| compound | case | functional | remark | mean number of cations bound to N | mean nitrogen bond length ⟨d⟩ [Å] | average Bader charge of N [e] | N–N nearest-neighbour separation [Å] | minimum N–oxygen vacancy separation [Å] | avg. bond-vector change (far from dopants) [Å] |
|---|---|---|---|---|---|---|---|---|---|
| a free-standing (101) film of 6 cation layers cut from tetragonal (P42/nmc) HfO2 | indexed on a 3.6 × 3.6 × 5.2 Å cell, bare, doped with 2 N for O and 1 O vacancy per 45 Å² cell, dopants in the middle layers | r2SCAN+rVV10 | not checked against measurements; the doped film is only metastable | 4 | 2.190 | -1.74 | 3.40 | 2.34 | 0.08 |
| a free-standing (100) film of 6 cation layers cut from polar orthorhombic (Pca21) Hf0.5Zr0.5O2 | polar axis c, Hf and Zr in alternate planes, 1×2 cell, bare, doped with 2 N for O and 1 O vacancy per 51 Å² cell, dopants in the second cation layer at the face with the lower vacuum level before doping | r2SCAN+rVV10 | not checked against measurements | 4 | 2.125 | -1.69 | 4.00 | 2.52 | 0.05 |